Task: estimate the DFT-r2SCAN result for tetragonal CSi7 in #115 (+3% [110] uniaxial strain).
Answer: mean transverse strain -0.729 %

Q: What does DFT-r2SCAN give for hexagonal CaMgGe in #189 (+2.4% [0001] uniaxial strain)?
A: The mean transverse strain is -0.450 %.